Computed values

compound	symmetry	case	method	remark	result	lab value
TaNbC2	R-3m	(10-10) surface, 3.7 Å film	PBE	-	surface energy 2.74 J/m2	-
MoWN2	P3m1	In substituting for W (site 1 of 2), 1 in 8	RPBE	-	density of states within about 0.4 eV of the Fermi level 0.358 states/eV per atom	-
AgPS3(110)	C2/m, No. 12	11.3 Å slab	PBE+D3	doubtful: it includes the strain energy of another functional's geometry	surface energy 0.18 J/m2	-
zinc blende cadmium telluride(110)	F-43m, No. 216	4.7 Å slab	PBE	-	surface energy 0.16 J/m2	-
indium antimonide-I(110)	-	13.8 Å slab	revPBE	-	calculated smallest direct gap 0.705 eV	bulk InSb (ZnS type, F-43m): band gap 0.17 eV (298 K)
AlGa2P2As(010)	Cm, No. 8	7.8 Å slab	LDA	doubtful: it includes the strain energy of another functional's geometry	surface energy 0.96 J/m2	-
SnGe2Si5	Amm2	-	PET-OMat-S (machine-learned potential)	-	shear modulus (Hill average) 46.08 GPa; Young's modulus (Hill average) 113.3 GPa; energy of mixing from Ge3Si5 and Sn3Si5 in the Amm2 structure 8.275 meV/atom; Poisson's ratio (Hill average) 0.229; Vickers hardness (empirical estimate) 6.957 GPa; longitudinal speed of sound in a polycrystal 5.986 km/s	-
ordered Ga0.5Al0.5As0.5P0.5	Pmc21, No. 26	-	GW (G0W0 from PBE)	-	calculated band gap 2.00 eV	-